DFT results

At the r2SCAN+rVV10 level, O adsorbed on clean cubic TaN(100), coverage 15.6 nm⁻² (A = 0.77 nm² per surface cell) (remark: a rebuilt layer, which a real surface needn't reach; from a provisional projection; r2SCAN+rVV10's magnetism here may be an artefact; the slab may be too thin; the starting surface has a lower form) shows a mean ICOHP for O-Ta pairs where the added O binds to 3 Ta of -4.81 eV and an avg. O-Ta bond order from ICOBI, added O on 3 Ta of 0.59.